First-principles data

According to TASK on r2SCAN geometries, the P-4m2 phase of GaAlAs₂ with zinc substituted for 6.25% of its aluminum atoms (6.8×10²⁰ dopants per cm³) (ordered alloy supercell, periodic charge-neutral doping, pristine r2SCAN lattice constants, SOC not included) (remark: the same calculation in HSE06 missed its lab check) has an optical effective mass of the holes of 0.486 m_e and a unscreened plasma energy of 1.39 eV.